According to r²SCAN, Sr23Hf4GeO32 (Cmmm) (spin polarisation off) has a ΔEf of -3.09 eV per atom.
According to r²SCAN, the (010) surface of Ba8Sr7WO4(O2)14 (P1) (remark: perhaps lowered by a distortion) has a γ_surf of 0.52 J m-2.
At the r²SCAN+rVV10 level, Sr2MoO5 (Pnma) shows an incompressibility of 106 GPa.
At the r²SCAN level, the (321) facet of γ-brass Ag5Zn8 (remark: perhaps lowered by a distortion) shows a γ_surf of 1.07 J m-2.